First-principles data

* bare monoclinic HfO2(-111), surface Hf atom (bonded to 6 O, and to C of the adsorbate; 1.4 Å below the adsorbate-free surface's top heavy atom) beside intact adsorbed acetylacetone (enol), coverage 0.76 per nm²: r²SCAN+rVV10 (remark: at best metastable, as a reacted form is lower) d_min(Hf–O) 2.08 Å, length of the longest hafnium–oxygen bond 2.15 Å, Hf–C bond length to the adsorbate 2.72 Å